Calculated properties

formula & symmetry & system & theory & result \\
\hline
AgS₃ScSn (010) & Cmcm & 13.7 Å slab & MACE-MPA-0 (machine-learned potential) & specific surface energy 0.11 J m-2 \\
Br₆Rb₂W (111) & Fm3̄m & 6.0 Å slab & PBEsol & average DOS within approximately ±0.2 eV of the Fermi level 1.246 states/eV per atom \\